{"compound": "Ge-Ge bond cleavage by F⁻ in the germanium cluster model GeH2F-GeH3 in water", "system": "microsolvated by 3 extra waters, 1 mol/L etchant, associative route, not the most favorable path found", "method": "PBE0-D3(BJ)/SMD//B3LYP-D4", "remark": "this method missed its lab check; rough, as a constrained structure stands in for a saddle; ωB97M-V's barriers for Ge and SiGe are far above those from measured etch rates", "ΔG‡ at 25 °C (maximum rise in G from the reactants or any prior minimum) [kJ/mol]": 134.8}